{"formula": "single Co adatom on 1 ML pseudomorphic Co/Cu(111)", "xc": "transition-state theory on r2SCAN+rVV10 with PBEsol's prefactor", "remark": "not checked against measurements; the added element's arrangement is assumed; only a scale, as the barrier is under 3 kT", "hopping rate per path in the easiest direction at 100 °C [s⁻¹]": 2.4e+11, "hopping rate per path in the easiest direction at 250 °C [s⁻¹]": 4.9e+11, "hopping rate per path in the easiest direction at 400 °C [s⁻¹]": 7.3e+11}
{"formula": "Sc_Al at the 180° domain wall parallel to (21-30) in hexagonal wurtzite AlN", "case": "an IDB* with a kink every 2½ cells, whose step moves those kinks, charge 0, one defect per 123 Å² of wall", "xc": "r2SCAN+rVV10", "remark": "not checked against measurements", "defect-to-DW binding energy (positive means attraction) [eV]": 0.080, "defect energy offset between the two domains, magnitude [eV]": 0.000}
{"formula": "orthorhombic scandium monosilicide (ScSi)", "sg": "Cmcm", "case": "(1 3 0) surface, outer planes as cut: Sc/Si/Si/Sc at depths of 0.0/0.4/1.7/2.1 Å, axes: 4.0 × 9.9 × 3.7 Å", "xc": "rev-vdW-DF2", "remark": "not checked against measurements", "E_surf [J m⁻²]": 2.33}
{"formula": "monoclinic HfO2", "sg": "P21/c", "case": "C on O's site, charge -1, spin 1/2, on the O site with 4 Hf at a mean 2.20 Å, about C1 symmetry, nucleus: O with 4 Hf at 2.15 to 2.22 Å, 2.69 Å from the atom with the most spin", "xc": "HSE06", "remark": "this charge is never the stable one", "oxygen-17 hyperfine interaction tensor eigenvalue closest to zero [MHz]": -4.94, "¹⁷O A-tensor eigenvalue of intermediate magnitude [MHz]": -5.11, "oxygen-17 hyperfine interaction tensor eigenvalue farthest from zero [MHz]": -19.4, "core-polarization contribution to the ¹⁷O isotropic hyperfine coupling constant [MHz]": 3.52}
{"formula": "ionizing collision of an electron with a free AsOBr molecule producing AsO + Br⁺ + 2e", "xc": "ωB97M-V//ωB97X-D3(BJ)", "remark": "not checked against measurements", "0 K thermochemical threshold energy [eV]": 14.47}
{"formula": "the gas-phase reaction MoOCl4 + SiH3OH → MoO(OSiH3)Cl3 + HCl", "case": "second reactant: a molecular model of a lone silanol, in its smallest model; surface modeled: silica", "xc": "ωB97M-V//ωB97X-D3(BJ)", "Eckart tunneling correction factor for the highest transition state at 100 °C": 1.6, "Eckart tunneling correction factor for the highest transition state at 200 °C": 1.4, "Eckart tunneling correction factor for the highest transition state at 300 °C": 1.2, "Eckart tunneling correction factor for the highest transition state at 400 °C": 1.2}
{"formula": "gas-phase ion-pair formation e⁻ + SiF3(NMe2) → SiF2(NMe2)⁺ + F⁻ + e⁻", "xc": "B2GP-PLYP-D3(BJ)//ωB97X-D3(BJ)", "remark": "not checked against measurements", "0 K thermochemical threshold energy [eV]": 10.61}
{"formula": "Ga adatom on free-standing 1L 1H-WS2 with a WS6 nanopore (one W and all six S bonded to it absent)", "case": "where it lands", "xc": "r2SCAN+rVV10", "remark": "this method missed its lab check", "vertical distance from the sheet midplane [Å]": 0.01}
{"formula": "Si4O5N2 on (001) silicon", "case": "Si dangling bond (backed by three Si, a centre of the Pb family) near the interface, 0.9 Å into the Si from interface 1, total charge 0, reaction: Si• + H2 → Si-H + H", "xc": "r²SCAN", "remark": "one path at one site in one model; the released atom ends up bonded, not free; the same calculation in HSE06 missed its lab check", "activation energy for the reverse reaction, Ea,r [eV]": 0.30}
{"formula": "gaseous SnH3Ph", "case": "name: trihydrido(phenyl)tin", "xc": "ωB97M-V without VV10//ωB97X-D3(BJ)", "remark": "not checked against measurements", "mean electronic polarisability at zero frequency [Å^3]": 16.6}
{"formula": "polar orthorhombic (Pca21) HfO2 with Y on 12.5% of the cation sites and F on 6.25% of the anion sites", "case": "stress-free, one quasi-random Hf28Y4O60F4 cell, single domain, axis 1 the long one and 3 along the polarization as counted from fluorite", "xc": "HSE06", "remark": "not checked against measurements", "d33 [pm/V]": -1.3, "d31 [pm/V]": -2.7, "d32 [pm/V]": -1.5, "d15 [pm/V]": -2.5, "d24 [pm/V]": 5.8, "d33,f piezo coefficient of a clamped thin film (c-axis direction) [pm/V]": -2.58}
{"formula": "silicon (100)-(2×1) surface, dimer dangling bonds each saturated by one H", "case": "reaction Si-H* + CoCp2 → Si-Co(C5H5)* + CpH (ligand exchange on a hydrogen-ended surface), 1.18 nm² cell", "xc": "HSE06-D3(BJ)//r2SCAN+rVV10", "remark": "not checked against measurements; its electronic state is in doubt", "E_rxn (separated products vs. separated reactants) [eV]": 0.48, "energy of desorption of the gaseous product [eV]": 0.20}